First-principles data

- MoIrNi in P21/m, #11: HSE06 hybrid DFT atomic volume 13 Å³/atom
- YTi2BiO6 in I4mm, #107: r2SCAN meta-GGA atomic volume 16 Å³/atom